Calculated properties

With PBEsol, we obtain for ScB4N5 (I-4) a hole effective mass (harmonic mean over directions) of 1.583 m₀.